First-principles data

Compound; Symmetry; System; Theory; Result
PtNa2S2; Immm, orthorhombic; (010) face, 9.9 Å thick film; DFT-LDA; workfunction 4.90 eV
InCuCo; Cmcm, orthorhombic; gold incorporated on the cobalt sublattice, 1 in every 8 substituted; HSE06 hybrid DFT; "electronic density of states near the Fermi level (within about 0.4 eV) 0.261 states/eV per atom; spin polarisation of the electronic states near the Fermi level -2.80 %; net μ_spin per cell 1.698 μB; maximum local spin moment 1.984 μB"
In2Ca2SrAs4; C2/m, monoclinic; -; GGA-PBEsol; calculated E_g 0.26 eV
CuSbSe; Pmn21, orthorhombic; -; v2-sregTM; electronic density of states near the Fermi level (within about 0.2 eV) 0.347 states/eV per atom
IrWHf2O8; Cmm2, orthorhombic; -; HSE06 hybrid DFT; electronic density of states near the Fermi level (within about 0.4 eV) 0.120 states/eV per atom
AuPtTi; I4mm, tetragonal; neutral platinum vacancy defect, simulation box of 27 atoms; r2SCAN meta-GGA; "average outward displacement of the defect's nearest neighbors -0.056 angstrom; maximum atomic displacement in the host lattice 0.214 angstrom"
ZrCoNi5Si6; Cmm2; -; GGA-PBEsol; ΔE_mix vs. P6/mmm ZrCo6Si6 and P6/mmm ZrNi6Si6 2.045 meV per atom
Cs2PSe5; P-1; As substituting for P, 1 in 4; r2SCAN+D3(BJ); "calculated largest energy gap near the Fermi level 1.647 eV; calculated HOMO-LUMO energy gap ΔE_HL 1.647 eV"